According to r2SCAN+D4, tsumoite (BiTe) has a total magnetic moment per atom of 0.00 μB per atom. At the DFT-r2SCAN level, Pd3Sb2S2 in C2/m shows a total magnetic moment per atom of 0.00 μB per atom. According to DFT-r2SCAN, δ-AuSn has a total magnetic moment per atom of 0.00 μB per atom. According to r2SCAN+rVV10, K2SiSeS2 in C2/m has a total magnetic moment per atom of 0.00 μB per atom. At the r2SCAN+rVV10 level, rhombohedral RbSmSe₂ in R3̄m (remark: 4f moments left out) shows a total magnetic moment per atom of 0.00 μB per atom. According to DFT-r2SCAN, tetragonal MnCo₂Ga₄ in P4/mmm (remark: the magnetic order is undecided) has a total magnetic moment per atom of 0.00 μB per atom. According to HSE06+D3, rhombohedral ordered Hg₀.₅Cd₀.₅Te₀.₅S₀.₅ in R3m has a total magnetic moment per atom of 0.00 μB per atom. At the DFT-r2SCAN level, tetragonal Cs₃LaI₆ in P4₂/m shows a total magnetic moment per atom of 0.00 μB per atom. At the DFT-r2SCAN level, Gd2Te5 in Cmcm (remark: the magnetic order is undecided) shows a total magnetic moment per atom of 0.00 μB per atom. According to DFT-r2SCAN, ScNbRu2 in Fm-3m has a total magnetic moment per atom of 0.00 μB per atom. At the DFT-r2SCAN level, hexagonal La₇Ir₃ in P6₃mc shows a total magnetic moment per atom of 0.00 μB per atom. At the r2SCAN0 level, Hf7ZrO16 in Fm-3m shows a total magnetic moment per atom of 0.00 μB per atom.